{"formula": "a-SiO2 (4.1 OH/nm²)", "case": "Mo(CO)6 adsorbed on a full inhibitor layer of butanoic acid (bound by nPrCOOH + OH* → C4H7O2* + H2O; 3.4 per nm²), less one molecule per cell,, cell footprint 1.45 nm², gas pressure set to 10 Pa", "xc": "transition-state theory on ωB97M-V//r²SCAN+rVV10", "remark": "not checked against measurements; one patch of a glass that a learned potential made; the slab has a lower form; with estimated vibrations", "log10 θeq of the intact molecule at 250 °C, neglecting reactions": -6.3}
{"formula": "bare W(110) surface", "case": "dichlorobis(cyclopentadienyl)hafnium adsorbed on a full inhibitor layer of aniline (bound by aniline → C6H6N* + ½ H2; 2.0 per nm²), less one molecule per cell,, cell footprint 1.48 nm², gas pressure set to 10 Pa", "xc": "transition-state theory on optB88-vdW//r²SCAN+rVV10", "remark": "not checked against measurements; with estimated vibrations", "log10 θeq of the intact molecule at 250 °C, neglecting reactions": -0.8}
{"formula": "a-HfO2 (6.7 OH/nm²)", "case": "iodoethane adsorbed, cell footprint 1.19 nm², gas pressure set to 10 Pa", "xc": "transition-state theory on ωB97M-V//r²SCAN+rVV10", "remark": "not checked against measurements; one patch of a glass that a learned potential made", "log10 θeq of the intact molecule at 250 °C, neglecting reactions": -4.1}
{"formula": "amorphous Si3N4 surface with 4.3 NH2 nm⁻² and 4.3 NH nm⁻²", "case": "H2O adsorbed on a full inhibitor layer of benzenethiol (bound by PhSH + NH2* → C6H5S* + NH3; 3.4 per nm²), cell footprint 1.16 nm², gas pressure set to 10 Pa", "xc": "transition-state theory on r²SCAN+rVV10", "remark": "this method missed its lab check on layers' densities and losses; one patch of a glass that a learned potential made; the slab has a lower form", "log10 θeq of the intact molecule at 250 °C, neglecting reactions": -9.0}
{"formula": "pristine (100) surface of TiN", "case": "(benzene)(1,3-cyclohexadiene)ruthenium adsorbed on a full inhibitor layer of acetic acid (bound by AcOH → C2H3O2* + ½ H2; 5.6 per nm²), cell footprint 1.78 nm², gas pressure set to 10 Pa", "xc": "transition-state theory on optB88-vdW//r²SCAN+rVV10", "remark": "not checked against measurements; with estimated vibrations", "log10 θeq of the intact molecule at 250 °C, neglecting reactions": -8.2}
{"formula": "bare Ru(0001)", "case": "bis(ethylcyclopentadienyl)ruthenium adsorbed on a full inhibitor layer of CF3COOH (bound by CF3COOH → C2O2F3* + ½ H2; 6.3 per nm²), 1.57 nm² cell, gas at 10 Pa", "xc": "transition-state theory on r²SCAN+rVV10", "remark": "not checked against measurements; with estimated vibrations", "log10 θeq of the intact molecule at 250 °C, neglecting reactions": -7.0}
{"formula": "bare Cu(111) surface", "case": "(cyclopentadienyl)tris(dimethylamido)hafnium adsorbed on a full inhibitor layer of pivalic acid (bound by tBuCOOH → C5H9O2* + ½ H2; 3.4 per nm²), less one molecule per cell,, cell footprint 1.48 nm², gas pressure set to 10 Pa", "xc": "transition-state theory on rev-vdW-DF2//r²SCAN+rVV10", "remark": "not checked against measurements; the inhibitors move aside, over an unknown barrier; with estimated vibrations", "log10 θeq of the intact molecule at 250 °C, neglecting reactions": -7.2}
{"formula": "a-Al2O3 (7.2 OH/nm²)", "case": "Mo(CO)6 adsorbed on a full inhibitor layer of acetylacetone (enol) (bound by Hacac + OH* → C5H7O2* + H2O; 3.6 per nm²), cell footprint 1.11 nm², gas pressure set to 10 Pa", "xc": "transition-state theory on r²SCAN+rVV10", "remark": "not checked against measurements; one patch of a glass that a learned potential made; the slab has a lower form; with estimated vibrations", "log10 θeq of the intact molecule at 250 °C, neglecting reactions": -8.7}
{"formula": "a-Ta2O5 (4.7 OH/nm²)", "case": "HfCl4 adsorbed on a full inhibitor layer of butylphosphonic acid (bound by BuPO3H2 + OH* → PC4H10O3* + H2O; 4.7 per nm²), cell footprint 1.27 nm², gas pressure set to 10 Pa", "xc": "transition-state theory on rev-vdW-DF2//r²SCAN+rVV10", "remark": "not checked against measurements; one patch of a glass that a learned potential made; the slab has a lower form; with estimated vibrations", "log10 θeq of the intact molecule at 250 °C, neglecting reactions": -9.3}